Pb2Ge in Fm-3m by PET-MAD-S 1.6 (machine-learned potential) → energy of formation 0.2 eV per atom
AgSrLaTeO6 in F-43m by DFT (PBE) → energy of formation -1.7 eV per atom
hafnium diselenide (HfSe2) in Fm-3m by DFT (PBE) → energy of formation -0.9 eV per atom
GeSi3C4 in R3m by PET-MAD-S 1.6 (machine-learned potential) → energy of formation 0.6 eV per atom
Ga3AlN3As in P3m1 by SevenNet-l3i5 (machine-learned potential) (remark: doubtful: it relaxed to a cell whose proportions differ from the given one's by over 8%) → energy of formation -0.5 eV per atom
ScSbO3 in R-3 by WC (remark: doubtful: it includes the strain energy of another functional's geometry) → energy of formation -2.3 eV per atom
ScBi2AlO6 in R3 by DFT (PBEsol) → energy of formation -2.3 eV per atom
zincblende cadmium oxide by SevenNet-0+D3(BJ) (machine-learned potential) → energy of formation -1.0 eV per atom [experimental value: CdO (fcc, Fm-3m): formation enthalpy -258.2 kJ/mol (298 K)]
ordered Ga1.5In0.5O3 in R3 by SevenNet-l3i5 (machine-learned potential) → energy of formation -1.7 eV per atom
Hf2MoRu3Si3 in Amm2 by r2SCAN meta-GGA → energy of formation -0.8 eV per atom
K2TeCl3Br3 in R3m by r²SCAN+rVV10 (remark: doubtful: it includes the strain energy of another functional's geometry) → energy of formation -1.4 eV per atom
Mo4S2Se3Te3 in P3m1 by DFT-LDA (remark: doubtful: it includes the strain energy of another functional's geometry) → energy of formation -0.6 eV per atom